Calculated properties

CsAu3AsCl (P3m1) / PET-MAD-S 1.6+D3(BJ) (machine-learned potential) (remark: doubtful: it relaxed to a cell whose proportions differ from the given one's by over 8%) / G_Hill 7.73 GPa / E_Hill 20.64 GPa / elastic modulus C11 43.24 GPa / elastic modulus C12 22.06 GPa / elastic modulus C13 15.30 GPa / elastic modulus C33 18.84 GPa